First-principles data

At the HSE06 hybrid DFT level, a-In-Ga-Zn-O (In:Ga:Zn = 3:1:2) containing an H_i defect (168-atom sample no. 5, Fermi level at the conduction band minimum, against ½H2) (remark: a learned potential made the glass; not checked against measurements; the trap may ionise in a larger cell) shows a formation energy at the most stable site (charge -1, as a hydroxyl beside two trapped electrons) of 0.48 eV.

According to transition-state theory on rev-vdW-DF2//r2SCAN+rVV10, H2 adsorbed on amorphous Al₂O₃ (7.2 OH per nm²) with Ru(tmm)(CO)₃ chemisorbed as O-Ru(CO)₃(tmm·H)* via H transfer from O-H* to the tmm ligand (1.11 nm² cell, gas at 10 Pa) (remark: not checked against measurements; one patch of a glass that a learned potential made; the precursor's own reaction is doubtful; the slab has a lower form) has a log10 of the equilibrium fractional coverage by the intact molecule, ignoring reactions (250 °C) of -7.6.